crystal  space group  system  theory  remark  adsorption energy per N atom relative to ½ N2 (negative = bound, no ZPE) [eV]
cubic molybdenum  Im-3m, #229  isolated 0.67 nm thick (110) slab, 3 atomic layers, with 7.1 N atoms/nm² adsorbed in an ordered layer on the top face  PBEsol on rescaled r²SCAN geometries  not checked against measurements  -1.79
NbAs  I41md  free-standing 1.77 nm thick (001) film, 12 atomic layers, unlike faces with the top one Nb-terminated, with 8.3 N atoms/nm² adsorbed in an ordered layer on the top face  PBEsol on rescaled r²SCAN geometries  not checked against measurements  -0.85
cubic scandium trialuminide  Pm-3m, #221  isolated 0.72 nm thick (110) slab, 5 atomic layers, both faces Al-terminated, with 4.2 N atoms/nm² adsorbed in an ordered layer on the top face  DFT (r2SCAN)  not checked against measurements  -1.54
cubic IrAl  Pm-3m, #221  isolated 1.06 nm thick (110) slab, 5 atomic layers, with 7.9 N atoms/nm² adsorbed in an ordered layer on the top face  RPBE on rescaled r²SCAN geometries  not checked against measurements  0.86
cubic nickel monoaluminide  Pm-3m, #221  isolated 0.61 nm thick (110) slab, 3 atomic layers, with 8.6 N atoms/nm² adsorbed in an ordered layer on the top face  PBEsol on rescaled r²SCAN geometries  not checked against measurements  0.32